DFT results

C9H6AuClN3PS3 [P-1] by r²SCAN+rVV10 => occupation n_3p per Cl atom 5.6, normalized first moment of the occupied Cl 3p projected density of states about the VBM -1.51 eV